DFT results

| Formula | Space group | System | Theory | Remark | Isotropic ⁹¹Zr hyperfine coupling a [MHz] |
|---|---|---|---|---|---|
| monoclinic zirconia | #14 | Zr self-interstitial, charge +1, spin 1/2, about C1 symmetry, nucleus: Zr with 7 O at 2.13 to 2.29 Å and 1 Zr at 2.76 Å, 2.76 Å from the atom with the most spin | PBEsol on HSE06 geometries | hardly checked against measurements for such a metal; much of the isotropic part may be the PAW potential's error; the isotropic part is numerically unsure by about 3 MHz; the orbital term is left out, and may be large; the isotropic part lacks core polarization | -10.8 |
| monoclinic HZO (HfZrO4) | #7 | N interstitial, polar orthorhombic phase, Hf and Zr in alternate (001) planes, charge 0, spin 1/2, about C1 symmetry, nucleus: Zr with 7 O at 2.03 to 2.27 Å, 4.58 Å from the atom with the most spin | r2SCAN on HSE06 geometries | the isotropic part is numerically unsure by about 3 MHz; the isotropic part lacks core polarization; in a test radical the isotropic part was over 25% off the all-electron value | -5.96 |